| Formula | System | Theory | Remark | Et − Ev (0/-2), SnO [eV] |
|---|---|---|---|---|
| regular Sn-Al bond with added 2 F near the interface of amorphous Al2O3 on SnO(001) | at a depth of 0.7 Å in the SnO from interface 1 | TASK | one site in one model; one charge is only metastable; the same calculation in HSE06 missed its lab check | 0.54 |